DFT results

At the HISS level, a Fe(Sn) center in rutile tin dioxide [P4₂/mnm] (net spin 3 μB at charge +1 and 4 μB at charge 0) (remark: a lower electronic state was found; such values missed their lab check) shows a vertical emission energy if radiative (electron capture at charge +1) of 2.32 eV and a vertical photoionization energy (hole release from charge +1) of 1.74 eV.

At the DD-r2SCAN level, La on Hf's site next to interstitial Cu in monoclinic HfO2 [P21/c] (net spin 1 μB at charge +1 and 0 μB at charge 0) (remark: the host also self-traps holes; such values missed their lab check) shows a vertical emission energy if radiative (hole capture at charge 0) of 1.38 eV and a vertical photoionization energy (hole release from charge +1) of 4.73 eV.

According to HSE06, an As(O) center in monoclinic zirconium dioxide (on the O site with 3 Zr neighbours at a mean 2.09 Å, net spin 0 μB at charge +3 and 1 μB at charge +2, in a metastable form at charge +3) (remark: it has rearranged away from the named sites; one charge is never the lowest (negative U); the host also self-traps holes; such energies were too low in their lab check) has a vertical emission energy if radiative (hole capture at charge +2) of 1.32 eV and a vertical photoionization energy (hole release from charge +3) of 4.30 eV.

At the DD-r2SCAN level, a Se(C) center in cubic C (carbon) [Fd-3m] (net spin 0 μB at charge 0 and 1 μB at charge -1, in a metastable form at charge 0) (remark: such values missed their lab check) shows a vertical emission energy if radiative (electron capture at charge 0) of 0.06 eV, a vertical photoionization energy (electron release from charge -1) of 0.54 eV, a vertical emission energy if radiative (hole capture at charge -1) of 5.05 eV and a vertical photoionization energy (hole release from charge 0) of 5.53 eV.

According to HISS, a Mn(Ga)-S(N) pair in wurtzite gallium nitride (net spin 4 μB at charge +1 and 5 μB at charge 0, in a metastable form at charge +1) (remark: such values missed their lab check) has a vertical emission energy if radiative (electron capture at charge +1) of 2.00 eV, a vertical photoionization energy (electron release from charge 0) of 3.54 eV, a vertical emission energy if radiative (hole capture at charge 0) of 0.52 eV and a vertical photoionization energy (hole release from charge +1) of 2.06 eV.

At the DD-r2SCAN level, Sb on N's site in wurtzite AlN [P63mc] (net spin 2 μB at charge +2 and 1 μB at charge +1) (remark: the spin is unsure; such values missed their lab check) shows a vertical emission energy if radiative (electron capture at charge +2) of 4.09 eV, a vertical photoionization energy (electron release from charge +1) of 5.45 eV, a vertical emission energy if radiative (hole capture at charge +1) of 1.19 eV and a vertical photoionization energy (hole release from charge +2) of 2.56 eV.

According to DD-r2SCAN, a La(Zr)-V(O) pair in ordered Hf₀.₅Zr₀.₅O₂ [Pc] (on the O site with 1 Hf + 2 Zr neighbours at a mean 2.11 Å, net spin 0 μB at charge -1 and 1 μB at charge -2) (remark: one charge is never the lowest (negative U); the host also self-traps holes; such values missed their lab check) has a vertical emission energy if radiative (hole capture at charge -2) of 4.74 eV.

At the HISS level, Cr on Zn's site in zinc-blende ZnS [F-43m] (net spin 4 μB at charge 0 and 5 μB at charge -1) (remark: such values missed their lab check) shows a vertical emission energy if radiative (electron capture at charge 0) of 0.54 eV, a vertical photoionization energy (electron release from charge -1) of 1.13 eV, a vertical emission energy if radiative (hole capture at charge -1) of 2.79 eV and a vertical photoionization energy (hole release from charge 0) of 3.38 eV.

According to HISS, a vacancy of Al in θ-Al2O3 [C2/m] (on the Al site with 4 O neighbours at a mean 1.77 Å, net spin 3 μB at charge +2 and 2 μB at charge +1) (remark: the same atoms are lower as another defect; the spin is unsure; such values missed their lab check) has a vertical emission energy if radiative (electron capture at charge +2) of 5.45 eV and a vertical photoionization energy (hole release from charge +2) of 2.39 eV.

According to DD-r2SCAN, a vanadium substitutional on Ti in anatase titanium dioxide [I4₁/amd] (net spin 0 μB at charge +1 and 1 μB at charge 0) (remark: such values missed their lab check) has a vertical emission energy if radiative (electron capture at charge +1) of 0.66 eV and a vertical photoionization energy (electron release from charge 0) of 2.69 eV.

At the HISS level, a Mg(Si)-Liᵢ pair in α-quartz silica (net spin 1 μB at charge 0 and 0 μB at charge -1) (remark: such values missed their lab check) shows a vertical emission energy if radiative (electron capture at charge 0) of 4.66 eV, a vertical photoionization energy (electron release from charge -1) of 7.72 eV, a vertical emission energy if radiative (hole capture at charge -1) of 1.25 eV and a vertical photoionization energy (hole release from charge 0) of 4.31 eV.

At the HSE06 level, a Re(Ga) center in beta-gallium(III) oxide (on the Ga site with 4 O neighbours at a mean 1.84 Å, net spin 0 μB at charge +4 and 1 μB at charge +3, in a metastable form at charge +3) (remark: such energies were too low in their lab check) shows a vertical emission energy if radiative (electron capture at charge +4) of 1.55 eV.

According to r²SCAN, a Hᵢ center in zircon-type ZrSiO₄ (net spin 1 μB at charge 0 and 0 μB at charge -1, in a metastable form at charge 0) (remark: one charge is never the lowest (negative U); such energies were too low in their lab check) has a vertical emission energy if radiative (electron capture at charge 0) of 0.43 eV, a vertical photoionization energy (electron release from charge -1) of 4.40 eV, a vertical emission energy if radiative (hole capture at charge -1) of 0.83 eV and a vertical photoionization energy (hole release from charge 0) of 4.81 eV.

At the HSE06 level, N on O's site next to interstitial H in bixbyite In2O3 [Ia-3] (net spin 1 μB at charge +1 and 0 μB at charge 0, in a metastable form at charge +1) (remark: one charge is never the lowest (negative U); such energies were too low in their lab check) shows a vertical emission energy if radiative (electron capture at charge +1) of 0.83 eV and a vertical photoionization energy (electron release from charge 0) of 2.54 eV.

At the HISS level, C on Si's site next to a vacancy of Si in 4H-SiC [P63mc] (on the hexagonal site of Si and the quasi-cubic site of Si, net spin 0 μB at charge 0 and 1 μB at charge -1, in a metastable form at charge -1) (remark: the spin is unsure; may be a broken-symmetry spin state; such values missed their lab check) shows a vertical emission energy if radiative (electron capture at charge 0) of 1.26 eV, a vertical photoionization energy (electron release from charge -1) of 2.10 eV, a vertical emission energy if radiative (hole capture at charge -1) of 1.58 eV and a vertical photoionization energy (hole release from charge 0) of 2.42 eV.

At the DD-r2SCAN level, a Ru(Ti) center in antiferrodistortive STO (net spin 3 μB at charge +1 and 2 μB at charge 0) (remark: depends on the cell's size; may include a distortion of the host itself; such values missed their lab check) shows a vertical emission energy if radiative (electron capture at charge +1) of 0.70 eV, a vertical photoionization energy (electron release from charge 0) of 2.48 eV, a vertical emission energy if radiative (hole capture at charge 0) of 1.27 eV and a vertical photoionization energy (hole release from charge +1) of 3.05 eV.